Computed values

With optB88-vdW//rev-vdW-DF2, we obtain for the reaction Al(N(CH3)2)(CH3)* → Al(N(CH3)2)* + CH3* on Mo(111) (remark: the same calculation in rev-vdW-DF2 missed its lab check) an activation barrier relative to the adsorbed reactant of 0.37 eV.
With rev-vdW-DF2, we obtain for the reaction cyclo[CH2CH2CH2CH2CH2CH]* → cyclo[CH2CH2CH2CH2CHCH]* + H* on Ru(10-11) (remark: this method missed its lab check) an activation barrier relative to the adsorbed reactant of 0.29 eV.